Computed values

With r²SCAN, we obtain for tetragonal Zn3S2Se in I-4m2 (-1% (100) biaxial strain) a calculated band gap of 2.3 eV.
Calculations on Ag (uniaxially strained by +2% along [110]) with HSE12s yield a calculated band gap of 0.0 eV. Experiment gives unstrained Ag (Fm-3m) a band gap of 0 eV (a metal, no gap).